LC-ωPBE-D3(BJ)/SMD//B3LYP-D4 run on the aqueous cleavage of the Si-O bond of SiF3-OAl(OH)2(H2O) (a cluster model of a silicate of Al) by water (helped by H3PO4), 3 further explicit waters, etchant at 1 mol/L, associative path (remark: this method missed its lab check; includes the metal's uptake of water; the metal may hold too few waters; forms with a further bridge, which can be much lower, were left out) finished: TS4 Gibbs energy ΔG referenced to the separate reactants at 25 °C (Si–O bond rupture) = 8.0 kJ mol⁻¹, Gibbs free energy of the product complex relative to the separated reactants at 25 °C = -36.9 kJ mol⁻¹